Y3Cu2In3 in P-62m, (10-10) surface, 6.5 Å film by GGA-PBEsol (remark: doubtful) => N(E) within ~0.2 eV of EF 1.057 states/eV per atom
Hf4ZrS10 in P-3m1, Sn substituting for Hf (site 2 of 2), 1 in 12 by r²SCAN+D3(BJ) => cell length a 3.641 Å, c-axis lattice parameter 29.39 Å, ⟨dNN⟩ (dopant site, 6-fold coordination) 2.565 Å, change in average atomic volume 0.313 %
Cr3N2, (0001) film, about 7 Å thick, with O for the outermost N by PBEsol+DMFT => maximum PM-phase persistent d-shell moment 0.841 μ_B, largest instantaneous d-shell moment m_inst 2.212 μ_B, mass enhancement factor 1.829
Mo2CSi in P-6m2, hexagonal, (11-20) slab, 5.9 Å thick by MS-B86bl => N(E) within ~0.2 eV of EF 0.487 states/eV per atom
Mo2TaZrS8 in Pmm2, orthorhombic, W dopant on a Mo site (W(Mo)) (site 1 of 2), 1 in every 4 substituted by HSE06+D3(BJ) => N(E) within ~0.4 eV of EF 0.294 states/eV per atom
Al2NiIr2Ru3 in P4/mmm, tetragonal, (110) slab, 5.8 Å thick by optB88-vdW => electron work function 4.91 eV
NbCaB4 in P6/mmm, hexagonal, (11-20) slab, 4.6 Å thick by SOGGA (remark: doubtful: it includes the strain energy of another functional's geometry) => specific surface energy 2.91 J/m2
GaInLaCa in F-43m, cubic by MACE-MPA-0 (machine-learned potential) => volume per atom 27.5 Å³ per atom
Cu6Au5Ni in Cmmm, orthorhombic, (010) slab, 11.7 Å thick by HSE06 hybrid DFT (remark: doubtful) => N(E) within ~0.2 eV of EF 0.178 states/eV per atom
InSbS2Se in P21/m, monoclinic, freestanding sheet, 2 monolayers by r²SCAN+D3(BJ) => ionisation energy 5.98 eV
NiTeO4 in P-1, neutral O interstitial, 36-atom cell by r2SCAN meta-GGA => maximum displacement of a host atom from its unrelaxed position 0.824 Å
Mn2SnF6 in P-31m by GGA-PBEsol => elastic constant C44 28.32 GPa, largest atomic spin magnetic moment 4.338 μ_B, Poisson's ratio from the Hill-averaged bulk and shear moduli 0.367, longitudinal sound velocity vl (polycrystalline) 4.697 km s⁻¹, transverse wave speed cT in a polycrystalline solid 2.155 km s⁻¹, Debye temperature from elastic constants 294.0 K